Q: What does HSE06 hybrid DFT give for MgAl(BO<sub>3</sub>)(CO<sub>3</sub>) (P2/c, no. 13)?
A: The calculated minimum vertical gap between the valence and conduction bands is 6.57 eV.